According to bond-order (force field), CdZnTe2 (P3m1) (-0.75% uniaxial strain along [11-20]) has a lowest zone-centre optic mode frequency (negative when imaginary) of 61.85 cm⁻¹.
At the PET-MAD-S 1.6+D3(BJ) (machine-learned potential) level, MgScS2I (I-4m2, #119) (keeping the MgScSe2I lattice) shows a lowest zone-centre optic mode frequency (negative when imaginary) of 36.11 cm⁻¹.
According to PBE+D4, zinc-blende InSb (under biaxial strain of +1% in the (111) plane) has a lowest zone-centre optic mode frequency (negative when imaginary) of 172.7 cm⁻¹.
According to DFT (LDA), orthorhombic GeS (Pnma, #62) has a lowest zone-centre optic mode frequency (negative when imaginary) of 49.48 cm⁻¹.
At the PET-OMat-S (machine-learned potential) level, ordered Cd0.5Hg0.5Se0.5Te0.5 (R3m, #160) (keeping the MgHgSeTe lattice) shows a lowest zone-centre optic mode frequency (negative when imaginary) of 23.79 cm⁻¹.
At the PET-MAD-S 1.6 (machine-learned potential) level, smithsonite (ZnCO3) (uniaxial [0001] strain of -3.6%, laterally clamped) shows a lowest zone-centre optic mode frequency (negative when imaginary) of 145.4 cm⁻¹.
According to PET-OMAD-S+D3(BJ) (machine-learned potential), Zr3Ge3N8 (P-6, #174) has a lowest zone-centre optic mode frequency (negative when imaginary) of -161.1 cm⁻¹.
At the DFT (PBE) level, LiInCl4 (R-3m, #166) (under 4 GPa) shows a lowest zone-centre optic mode frequency (negative when imaginary) of -60.90 cm⁻¹.